Computed values

tetragonal Ga₂Pt₄FeMn [P4/mmm] was studied in DFT-PBEsol (remark: without LO-TO splitting), where its highest phonon wavenumber at q = 0 (without LO–TO splitting) equals 252 1/cm.

1T-platinum(IV) selenide (ε_biax = +2.25% in the (0001) plane) was studied in r2SCAN+D3(BJ) (remark: without LO-TO splitting), where its highest phonon wavenumber at q = 0 (without LO–TO splitting) equals 221 1/cm.

Within DFT-PBEsol, tetragonal ordered In₀.₂Al₀.₈Sb₀.₄As₀.₆ [I4̄m2] (remark: without LO-TO splitting) is found to have a highest phonon wavenumber at q = 0 (without LO–TO splitting) of 354 1/cm.

Pb3TaSn2O9 [P-3m1] was studied in MACE-MPA-0 (machine-learned potential) (remark: without LO-TO splitting), where its highest phonon wavenumber at q = 0 (without LO–TO splitting) equals 714 1/cm.

Within DFT-PBEsol, tetragonal AuCs₅O₂S [P4/mmm] (remark: without LO-TO splitting) is found to have a highest phonon wavenumber at q = 0 (without LO–TO splitting) of 589 1/cm.

rhombohedral Au₃Na₂CsSb₂ [R3̄m] was studied in PET-OMat-S (machine-learned potential) (remark: without LO-TO splitting), where its highest phonon wavenumber at q = 0 (without LO–TO splitting) equals 184 1/cm.

Within PET-OMat-S (machine-learned potential), tetragonal Ga₂CuV [P4/mmm] (remark: without LO-TO splitting) is found to have a highest phonon wavenumber at q = 0 (without LO–TO splitting) of 272 1/cm.

tetragonal Mo₅Ta₂Ti [I4/mmm] was studied in PET-MAD-S 1.6 (machine-learned potential) (remark: without LO-TO splitting), where its highest phonon wavenumber at q = 0 (without LO–TO splitting) equals 262 1/cm.

PdPt5B2 [Immm] was studied in MACE-MPA-0 (machine-learned potential) (remark: without LO-TO splitting), where its highest phonon wavenumber at q = 0 (without LO–TO splitting) equals 490 1/cm.

orthorhombic Al₅GaSbAs₅ [Pmm2] was studied in PET-OMAD-S (machine-learned potential) (remark: without LO-TO splitting), where its highest phonon wavenumber at q = 0 (without LO–TO splitting) equals 377 1/cm.

Within DFT-PBEsol, tetragonal triuranium silicide [I4/mmm] (initial structure: Fmmm) (remark: without LO-TO splitting) is found to have a highest phonon wavenumber at q = 0 (without LO–TO splitting) of 305 1/cm.

Within MACE-MPA-0 (machine-learned potential), tetragonal CdBa₄O₅ [I4/m] (remark: without LO-TO splitting) is found to have a highest phonon wavenumber at q = 0 (without LO–TO splitting) of 317 1/cm.

tetragonal Rh₄MnNb₅ [P4/mmm] was studied in DFT-PBEsol (remark: without LO-TO splitting), where its highest phonon wavenumber at q = 0 (without LO–TO splitting) equals 243 1/cm.

Within PET-OMat-S (machine-learned potential), FeRh2Al3 [P4/mmm] (remark: without LO-TO splitting) is found to have a highest phonon wavenumber at q = 0 (without LO–TO splitting) of 380 1/cm.

Within hybrid DFT (HSE06), tetragonal Sn₅RuSc [P4/mmm] (remark: without LO-TO splitting) is found to have a highest phonon wavenumber at q = 0 (without LO–TO splitting) of 182 1/cm.

Within PET-MAD-S 1.6 (machine-learned potential), trigonal Al₂In₄N₃As₃ [P3m1] (remark: without LO-TO splitting) is found to have a highest phonon wavenumber at q = 0 (without LO–TO splitting) of 748 1/cm.

trigonal NiPt₂Mo₃Si₃ [P3m1] was studied in DFT-PBEsol (remark: without LO-TO splitting), where its highest phonon wavenumber at q = 0 (without LO–TO splitting) equals 358 1/cm.

orthorhombic La₃BaTe₄ [Cmmm] was studied in PET-MAD-S 1.6 (machine-learned potential) (remark: without LO-TO splitting), where its highest phonon wavenumber at q = 0 (without LO–TO splitting) equals 142 1/cm.

tetragonal AlAgSiO₄ [I4̄] was studied in DFT (LDA) (remark: without LO-TO splitting), where its highest phonon wavenumber at q = 0 (without LO–TO splitting) equals 973 1/cm.

monoclinic ScNa₂SbTe₄ [P2/m] was studied in DFT-PBEsol (remark: without LO-TO splitting), where its highest phonon wavenumber at q = 0 (without LO–TO splitting) equals 218 1/cm.

Within PET-MAD-S 1.6 (machine-learned potential), tetragonal NaCsPo [P4/nmm] (remark: without LO-TO splitting) is found to have a highest phonon wavenumber at q = 0 (without LO–TO splitting) of 166 1/cm.

trigonal Sn₃Si₄C₅ [P3m1] was studied in MACE-MPA-0 (machine-learned potential) (remark: without LO-TO splitting), where its highest phonon wavenumber at q = 0 (without LO–TO splitting) equals 949 1/cm.

Within WC, cubic Pb₃Y [Pm3̄m] (remark: without LO-TO splitting) is found to have a highest phonon wavenumber at q = 0 (without LO–TO splitting) of 123 1/cm.

Within DFT-PBEsol, AuP3O8 [C2/m] (remark: without LO-TO splitting) is found to have a highest phonon wavenumber at q = 0 (without LO–TO splitting) of 1277 1/cm.